First-principles data

Q: What does HSE06 give for Ir2Bi2TeS (P21)?
A: The energy relative to the composition-weighted average of IrBiTe and IrBiS in their P213 forms is 61.91 meV per atom.